DFT results

Ag2Cr2SbS6 (C2/m) by MACE-MPA-0 (machine-learned potential) => formation enthalpy -0.40 eV/atom
Al6CoRh3Ru2 (I4/mmm), V_{Rh}× (8-fold site), 24 atoms per supercell by SCAN+rVV10 => density of electronic states g(E) within roughly 0.4 eV on either side of the Fermi level 0.293 states/eV per atom
stannite-type SnZnCu2S4, Rh_{Sn}, 1 out of 5 by HSE06 (remark: doubtful: a missing or small moment may come from starting with too little spin, or none) => substitutional energy 2.12 eV
Ga3Rh2RuSc3 (P-62m), Ga_{Rh}×, relative to the pure elements, supercell of 27 atoms by PET-OMat-S (machine-learned potential) => formation enthalpy 0.53 eV
Mn2ZrWO8 (Cmmm), (010) surface, 10.5 Å film by r2SCAN (remark: not the ground state) => average nearest-neighbour interatomic distance 1.923 angstrom, slab thickness between the outermost nuclei 9.517 angstrom, closest atom–atom distance 1.810 angstrom
VP2S6 (R3) by r2SCAN+rVV10 => net magnetic moment μ 0.11 Bohr magnetons per atom
NiCa2(001) slab (Cmcm), film 11.9 angstroms in thickness by HSE06 => calculated VBM–CBM gap 0.00 eV
Pd2AsTe(010) slab (P21/c), film 9.7 angstroms in thickness by PBEsol => E_vac − EF 4.88 eV